Calculated properties

With vdW-DF2, we obtain for the (010) surface of Rb2ZnGe [Cmcm] (19.6 Å film) an E_vac − E_F of 1.99 eV.